Simulation summary

crystal; space group; functional; result
Pt2CuGa; I4/mmm; PBEsol; "single-crystal elastic constant C13 190.5 GPa; single-crystal elastic constant C33 268.1 GPa; single-crystal elastic constant C44 85.22 GPa; isotropically averaged Drude plasma energy 6.982 eV; bare in-plane plasma frequency ωp,ab 6.111 eV; Drude plasma frequency for light polarized along c 8.459 eV"
LaSc2Cu; P4mm; LDA; "single-crystal elastic constant C13 52.00 GPa; single-crystal elastic constant C33 68.46 GPa; single-crystal elastic constant C44 27.29 GPa; Poisson's ratio from the Hill-averaged bulk and shear moduli 0.334; vL (polycrystal) 4.012 km s⁻¹; transverse sound velocity vt of the polycrystalline aggregate 2.003 km s⁻¹"
Mg2SeTe; P4/mmm; vdW-DF2; "single-crystal elastic constant C13 26.58 GPa; single-crystal elastic constant C33 81.54 GPa; single-crystal elastic constant C44 34.32 GPa; Poisson's ratio from the Hill-averaged bulk and shear moduli 0.217; vL (polycrystal) 4.558 km s⁻¹; transverse sound velocity vt of the polycrystalline aggregate 2.741 km s⁻¹"
ScInSe2; P63/mmc; HSE06; "single-crystal elastic constant C13 25.32 GPa; single-crystal elastic constant C33 92.41 GPa; single-crystal elastic constant C44 23.95 GPa; Poisson's ratio from the Hill-averaged bulk and shear moduli 0.251; vL (polycrystal) 3.918 km s⁻¹; transverse sound velocity vt of the polycrystalline aggregate 2.261 km s⁻¹"